Task: estimate the PBE result for orthorhombic YScIn2AlN5 (Imm2) (remark: doubtful: the cell and its end members may not have kept one structure).
Answer: energy of mixing from Sc2In2AlN5 and Y2In2AlN5 in the Imm2 structure -0.655 meV/atom